Simulation summary

Cu2Au3Ge (P4/mmm, no. 123); r2SCAN meta-GGA; absorption of a small sphere in water (400 to 700 nm): 18 μm²/μm³; absorption of a small sphere in water (700 to 1350 nm): 2.4 μm²/μm³
Ti3CuC (Pm-3m, no. 221); r2SCAN meta-GGA; absorption of a small sphere in water (400 to 700 nm): 13 μm²/μm³; absorption of a small sphere in water (700 to 1350 nm): 4.2 μm²/μm³
CrAl3 (Pm-3m, no. 221); r2SCAN meta-GGA; absorption of a small sphere in water (400 to 700 nm): 12 μm²/μm³; absorption of a small sphere in water (700 to 1350 nm): 4.9 μm²/μm³
Ta2MoSi2 (P4/mbm, no. 127); r2SCAN meta-GGA; absorption of a small sphere in water (400 to 700 nm): 13 μm²/μm³; absorption of a small sphere in water (700 to 1350 nm): 4.7 μm²/μm³
SrCa2Pt7B2 (R-3m, no. 166); r2SCAN meta-GGA; absorption of a small sphere in water (400 to 700 nm): 20 μm²/μm³; absorption of a small sphere in water (700 to 1350 nm): 3.7 μm²/μm³
ScHfAl (I4mm, no. 107); r2SCAN meta-GGA; absorption of a small sphere in water (400 to 700 nm): 16 μm²/μm³; absorption of a small sphere in water (700 to 1350 nm): 4.9 μm²/μm³
VFe5 (P4/mmm, no. 123); r2SCAN meta-GGA; absorption of a small sphere in water (400 to 700 nm): 11 μm²/μm³; absorption of a small sphere in water (700 to 1350 nm): 4.7 μm²/μm³
Rh2ZrAl (Fm-3m, no. 225); r2SCAN meta-GGA; absorption of a small sphere in water (400 to 700 nm): 10 μm²/μm³; absorption of a small sphere in water (700 to 1350 nm): 6.4 μm²/μm³
ScWTcOs (F-43m); r2SCAN meta-GGA; absorption of a small sphere in water (400 to 700 nm): 5.7 μm²/μm³; absorption of a small sphere in water (700 to 1350 nm): 2.9 μm²/μm³
BaAl (P6_3/mmc, no. 194); r2SCAN+rVV10; absorption of a small sphere in water (400 to 700 nm): 28 μm²/μm³; absorption of a small sphere in water (700 to 1350 nm): 8.8 μm²/μm³
Zr2RuSi2 (C2/m); r2SCAN meta-GGA; absorption of a small sphere in water (400 to 700 nm): 12 μm²/μm³; absorption of a small sphere in water (700 to 1350 nm): 5.2 μm²/μm³
Y3MgC3 (Pmma); r2SCAN+rVV10; absorption of a small sphere in water (400 to 700 nm): 21 μm²/μm³; absorption of a small sphere in water (700 to 1350 nm): 11 μm²/μm³